Computed values

compound	symmetry	functional	volume-normalised absorption cross-section of a small spherical particle in water over 400–700 nm [μm²/μm³]	volume-normalised absorption cross-section of a small spherical particle in water over 700–1350 nm [μm²/μm³]
TaNb6Mo5	Cmmm, orthorhombic	r²SCAN	11	3.9
Hf2FePt	P4/mmm	r²SCAN	16	7.0
Cr2PdC	R3m, rhombohedral	r²SCAN	14	4.1
PdAuAl	Cmcm, orthorhombic	r²SCAN	30	2.6
CoRh4Ga5	P4/mmm, tetragonal	r²SCAN	17	6.5
V2W5Mo5	C2/m	r²SCAN	10	4.1
Sc3Pt4Al7	C2/m	r²SCAN	19	4.7
TiPd2Cu	I4/mmm, tetragonal	r²SCAN	9.8	3.2
Nb12ZnGa3	Pmmm, orthorhombic	r²SCAN	11	4.5
ZnAl4	R-3m	r²SCAN	3.2	0.93
CrHfN2	I41/amd	r²SCAN	29	9.0
Ir3ZnAl2	P4/mmm, tetragonal	r²SCAN	16	9.3
Mg7Zn5	C2/m	r²SCAN	5.1	2.0
Ca2NiGa2	C2/m, monoclinic	r²SCAN	26	5.8
ZrAgB	Cmcm	r²SCAN	15	5.5
La2RhP	Amm2, orthorhombic	r²SCAN	14	5.2
NbMnRuRh	F-43m	r²SCAN	7.2	3.5
ZrTi2N4	Cmcm, orthorhombic	r²SCAN	5.1	3.1
SrPtCuAl5	Imm2, orthorhombic	r²SCAN	12	5.5
LaPd4CuIn2	R-3m	r²SCAN	26	4.0
Sc2Pt4GaAl	P-3m1, trigonal	r²SCAN	16	6.8
Sr2La4Sb3O2	I4/mmm, tetragonal	r2SCAN+rVV10	9.7	11
Ag3Zn4	P6_3/m, hexagonal	r²SCAN	16	1.3
PtAu2Sn2Ge2	C2/m	r²SCAN	13	3.3
Ca4Ag3Sn	R-3m, rhombohedral	r²SCAN	33	4.7
Mg2Ag2Sn	P4/mbm, tetragonal	r²SCAN	9.2	1.9
WCr2	Fd-3m, cubic	r²SCAN	8.2	3.4
ScV2O4	I4_1/amd, tetragonal	r2SCAN+U	2.2	1.2
Sc2AsS	R-3m, rhombohedral	r²SCAN	13	19
Ca2Ag3Al5	Ibam, orthorhombic	r²SCAN	22	5.0
MgPdAgIn	F-43m, cubic	r²SCAN	28	1.0
Sc6MnSn2	P-62m, hexagonal	r²SCAN	18	6.5